Simulation summary

gaseous Ru(EtCp), name: (ethylcyclopentadienyl)ruthenium
functional: ωB97X-D3(BJ)
length of the shortest bond between central Ru and ligand C: 2.087 Å
longest center-to-ligand Ru–C distance: 2.168 Å

gaseous Ru(allyl)⁻, singlet, anion of: (allyl)ruthenium
functional: ωB97X-D3(BJ)
remark: a ground state's spin is unsure; lacks the spin-orbit correction
length of the shortest bond between central Ru and ligand C: 2.022 Å
longest center-to-ligand Ru–C distance: 2.073 Å

gaseous Ru(EtCp)Et(CO)⁻, doublet, rearranged, anion of: carbonyl(ethyl)(ethylcyclopentadienyl)ruthenium
functional: ωB97X-D3(BJ)
distance between the closest pair of ruthenium and carbon atoms: 1.808 Å

gaseous Ru(EtCp)⁻, triplet, anion of: (ethylcyclopentadienyl)ruthenium
functional: ωB97X-D3(BJ)
remark: a ground state's spin is unsure
length of the shortest bond between central Ru and ligand C: 2.100 Å
longest center-to-ligand Ru–C distance: 2.188 Å

gaseous RuCp, name: (cyclopentadienyl)ruthenium
functional: ωB97X-D3(BJ)
length of the shortest bond between central Ru and ligand C: 2.094 Å
longest center-to-ligand Ru–C distance: 2.174 Å

gaseous Ru(EtCp)Et(CO)2, name: dicarbonyl(ethyl)(ethylcyclopentadienyl)ruthenium
functional: ωB97X-D3(BJ)
length of the shortest bond between central Ru and ligand C: 1.864 Å
longest center-to-ligand Ru–C distance: 2.261 Å
C-Ru-C bond angle (min.): 86 deg
widest C–Ru–C angle: 92 deg
smallest C-Ru-EtCp angle: 120 degrees
largest C-Ru-EtCp angle: 130 degrees

gaseous Ru(EtCp)(CO), name: carbonyl(ethylcyclopentadienyl)ruthenium
functional: ωB97X-D3(BJ)
length of the shortest bond between central Ru and ligand C: 1.868 Å
longest center-to-ligand Ru–C distance: 2.255 Å
C-Ru-EtCp angle: 128 degrees

gaseous Ru(allyl)(CO)⁻, singlet, anion of: (allyl)(carbonyl)ruthenium
functional: ωB97X-D3(BJ)
remark: a ground state's spin is unsure
length of the shortest bond between central Ru and ligand C: 1.814 Å
longest center-to-ligand Ru–C distance: 2.207 Å
C-Ru-allyl angle: 123 degrees

gaseous Ru(cod)(CO)2⁻, doublet, anion of: dicarbonyl(1,5-cyclooctadiene)ruthenium
functional: ωB97X-D3(BJ)
length of the shortest bond between central Ru and ligand C: 1.883 Å
longest center-to-ligand Ru–C distance: 2.209 Å
C-Ru-C bond angle: 98 deg
smallest C-Ru-cod angle: 124 degrees
largest C-Ru-cod angle: 133 degrees

gaseous RuMe(CO), name: carbonyl(methyl)ruthenium
functional: ωB97X-D3(BJ)
length of the shortest bond between central Ru and ligand C: 1.787 Å
longest center-to-ligand Ru–C distance: 2.015 Å
C-Ru-C bond angle: 94 deg

gaseous Ru(CO)4(PMe3)⁺, doublet, cation of: tetracarbonyl(trimethylphosphine)ruthenium
functional: ωB97X-D3(BJ)
length of the shortest bond between central Ru and ligand C: 1.943 Å
longest center-to-ligand Ru–C distance: 1.991 Å
d(Ru–P): 2.363 Å
C-Ru-C bond angle (min.): 91 deg
widest C–Ru–C angle: 166 deg
narrowest C–Ru–P angle: 88 deg

gaseous Ru(CO)2(PMe3)⁺, doublet, cation of: dicarbonyl(trimethylphosphine)ruthenium
functional: ωB97X-D3(BJ)
length of the shortest bond between central Ru and ligand C: 1.835 Å
longest center-to-ligand Ru–C distance: 2.005 Å
d(Ru–P): 2.362 Å
C-Ru-C bond angle: 92 deg
narrowest C–Ru–P angle: 88 deg
θ_max(C–Ru–P): 180 deg

gaseous RuCpMe(CO)2⁻, doublet, anion of: dicarbonyl(cyclopentadienyl)(methyl)ruthenium
functional: ωB97X-D3(BJ)
length of the shortest bond between central Ru and ligand C: 1.806 Å
longest center-to-ligand Ru–C distance: 2.393 Å
C-Ru-C bond angle (min.): 86 deg
widest C–Ru–C angle: 93 deg
smallest angle between the Ru–C and Ru–Cp vectors: 121 deg
∠(C–Ru–Cp)_max: 132 deg

gaseous Ru(iPrCp)⁺, singlet, cation of: (isopropylcyclopentadienyl)ruthenium
functional: ωB97X-D3(BJ)
length of the shortest bond between central Ru and ligand C: 2.083 Å
longest center-to-ligand Ru–C distance: 2.093 Å

gaseous Ru(CO)3⁻, doublet, anion of: tricarbonylruthenium
functional: ωB97X-D3(BJ)
length of the shortest bond between central Ru and ligand C: 1.834 Å
longest center-to-ligand Ru–C distance: 1.882 Å
C-Ru-C bond angle (min.): 96 deg
widest C–Ru–C angle: 132 deg

gaseous Ru(MeCp)2⁺, doublet, cation of: bis(methylcyclopentadienyl)ruthenium
functional: ωB97X-D3(BJ)
length of the shortest bond between central Ru and ligand C: 2.170 Å
longest center-to-ligand Ru–C distance: 2.270 Å
MeCp-Ru-MeCp angle: 178 degrees